Computed values

Q: What does r2SCAN+U give for Ni2Te3O8 in C2/c?
A: The surface V_O formation energy is 3.07 eV.

Task: estimate the r2SCAN+U with 1.35 eV on Mo result for V3MoO6 in R3 (element: O, u: Mo 1.35).
Answer: surface V_O formation energy 5.18 eV

Q: What does r2SCAN+U give for AlMoO3 in P21/m?
A: The surface V_O formation energy is 5.95 eV.

Task: estimate the r2SCAN+U result for MgMnGeO4 in P4122 (element: O).
Answer: surface V_O formation energy 3.54 eV

Q: What does r2SCAN+U give for Li5Ni3Ti2O10 in P-1?
A: The surface V_O formation energy is 1.97 eV.

Q: What does r2SCAN+U give for Magnéli phase V4O7 (element: O, face: (0 1 1))?
A: The surface V_O formation energy is 3.70 eV.

Q: What does r2SCAN give for BaV2O6 in C222?
A: The surface V_O formation energy is 2.99 eV.

Task: estimate the r2SCAN+U result for NdVO3 in P21/m.
Answer: surface V_O formation energy 5.59 eV

Q: What does r2SCAN+U give for Li7W5O16 in P-1 (element: O)?
A: The surface V_O formation energy is 4.49 eV.

Task: estimate the r2SCAN+U result for Sr8HfTi7O24 in I4mm (element: O).
Answer: surface V_O formation energy 5.85 eV

Q: What does r2SCAN+U give for ZnNiAl4O8 in F-43m?
A: The surface V_O formation energy is 5.19 eV.

Task: estimate the r2SCAN+U result for CuMnVO4 in Cmcm.
Answer: surface V_O formation energy 4.79 eV